Q: What does ωB97M-V//ωB97X-D3(BJ) give for the gas-phase reaction Al(CH3CH(CH3)O)(CH3)2 + cyclo[OSiH2OSiH2OSiH2] → Al(OSiH2OSiH2OSiH2CH3)(CH3CH(CH3)O)(CH3) (second reactant: a molecular model of a siloxane ring of three Si; surface modeled: silica)?
A: The Eckart tunneling correction factor for the highest transition state at 100 °C is 1, the Eckart tunneling correction factor for the highest transition state at 200 °C is 1, the Eckart tunneling correction factor for the highest transition state at 300 °C is 1 and the Eckart tunneling correction factor for the highest transition state at 400 °C is 1.

Task: estimate the ωB97M-V//ωB97X-D3(BJ) result for the gas-phase conversion of Zn(CH3)2 to Zn(CH3O)(CH3) via protonolysis by CH3OH with release of CH4.
Answer: Eckart tunneling correction factor for the highest transition state at 100 °C 4.1, Eckart tunneling correction factor for the highest transition state at 200 °C 2.3, Eckart tunneling correction factor for the highest transition state at 300 °C 1.7 and Eckart tunneling correction factor for the highest transition state at 400 °C 1.5

Q: What does ωB97M-V//ωB97X-D3(BJ) give for the gas-phase silylation Ir(acac)(CO)2 + SiH4 → Ir(SiH3)(CO)2 + Hacac (Hacac: acetylacetone (enol), acac: acetylacetonate)?
A: The Eckart tunneling correction factor for the highest transition state at 100 °C is 1, the Eckart tunneling correction factor for the highest transition state at 200 °C is 1, the Eckart tunneling correction factor for the highest transition state at 300 °C is 1 and the Eckart tunneling correction factor for the highest transition state at 400 °C is 1.

Q: What does ωB97M-V//ωB97X-D3(BJ) give for the gas-phase conversion of BBr3 to BBr2OCH3 via protonolysis by CH3OH with release of HBr?
A: The Eckart tunneling correction factor for the highest transition state at 100 °C is 1.7, the Eckart tunneling correction factor for the highest transition state at 200 °C is 1.4, the Eckart tunneling correction factor for the highest transition state at 300 °C is 1.3 and the Eckart tunneling correction factor for the highest transition state at 400 °C is 1.2.

Task: estimate the ωB97M-V//ωB97X-D3(BJ) result for the gas-phase reaction HfCpCl3 + Si(NH2)4 → Hf(NHSi(NH2)3)CpCl2 + HCl (second reactant: a molecular model of an amino group; surface modeled: silicon nitride) (remark: another of the model's groups binds in the highest saddle, which may lie too low).
Answer: Eckart tunneling correction factor for the highest transition state at 100 °C 1, Eckart tunneling correction factor for the highest transition state at 200 °C 1, Eckart tunneling correction factor for the highest transition state at 300 °C 1 and Eckart tunneling correction factor for the highest transition state at 400 °C 1

Task: estimate the ωB97M-V//ωB97X-D3(BJ) result for the gas-phase reaction Si(CH3)3(OCH3) + Si(OH)2(OSiH3)2 → Si(CH3)3(OSi(OH)(OSiH3)2) + CH3OH (second reactant: a molecular model of a geminal silanol; surface modeled: silica).
Answer: Eckart tunneling correction factor for the highest transition state at 100 °C 1, Eckart tunneling correction factor for the highest transition state at 200 °C 1, Eckart tunneling correction factor for the highest transition state at 300 °C 1 and Eckart tunneling correction factor for the highest transition state at 400 °C 1

Task: estimate the ωB97M-V//ωB97X-D3(BJ) result for the gas-phase protolysis Ni(CH2CHCH2)Cp + CH3OH → Ni(CH2CHCH2)(CH3O) + CpH.
Answer: Eckart tunneling correction factor for the highest transition state at 100 °C 1, Eckart tunneling correction factor for the highest transition state at 200 °C 1, Eckart tunneling correction factor for the highest transition state at 300 °C 1 and Eckart tunneling correction factor for the highest transition state at 400 °C 1

Q: What does ωB97M-V//ωB97X-D3(BJ) give for the gas-phase reaction Si(CH3)3(NHSi(CH3)3) + HOSiH2OSiH2OH → Si(CH3)3(OSiH2OSiH2OH) + Si(CH3)3(NH2) (path: proton relay through the neighboring OH; second reactant: a molecular model of a pair of neighbouring silanols; surface modeled: silica)?
A: The Eckart tunneling correction factor for the highest transition state at 100 °C is 1, the Eckart tunneling correction factor for the highest transition state at 200 °C is 1, the Eckart tunneling correction factor for the highest transition state at 300 °C is 1 and the Eckart tunneling correction factor for the highest transition state at 400 °C is 1.